Simulation summary

* Ni-Sn compound Ni3Sn in #194: WC density of electronic states g(E) within roughly 0.2 eV on either side of the Fermi level 0.594 states/eV per atom